Calculated properties

- Si3H8 adsorbed on Si-terminated TaSi2(10-12) precovered with 7.9 Br per nm², 1.53 nm² cell: r2SCAN+rVV10//rev-vdW-DF2 (remark: the same calculation in rev-vdW-DF2 missed its lab check on clean surfaces; the surface itself rearranges; an adsorbed state may be short-lived; it may split as it lands; the layer has a lower arrangement that the search missed; may include a further rebuilding of the surface) ΔE<sub>ads</sub> (negative for stable adsorption) -0.40 eV
- SiH<sub>2</sub>I<sub>2</sub> adsorbed on the Cl-precovered Si-terminated C54-TiSi<sub>2</sub>(111) surface (10.3 Cl/nm²), surface cell area 1.36 nm²: rev-vdW-DF2 (remark: this method missed its lab check on clean surfaces; the surface itself rearranges; the layer rearranges into a lower form than its reference; the layer has a lower arrangement that the search missed; may include a further rebuilding of the surface) ΔE<sub>ads</sub> (negative for stable adsorption) -0.52 eV
- Ru(C6H6)(chd) adsorbed on Ru(10-15) precovered with 5.9 CO per nm², 1.69 nm² cell, chd: 1,3-cyclohexadiene: rev-vdW-DF2 (remark: this method missed its lab check on clean surfaces; an adsorbate's ring lies on the surface, and has nearly left its metal) ΔE<sub>ads</sub> (negative for stable adsorption) -3.94 eV
- SiHMe3 adsorbed on Si(111), with one Cl on each top Si atom, molecular adsorption, coverage 0.87 nm⁻²: rev-vdW-DF2//r2SCAN+rVV10 (remark: not checked against measurements) binding energy to the surface (negative if bound) -0.28 eV